| formula | symmetry | method | average volume per atom [Å^3/atom] |
|---|---|---|---|
| GaKPbS4 | I-4, No. 82 | PBEsol+D3(BJ) | 26.9 |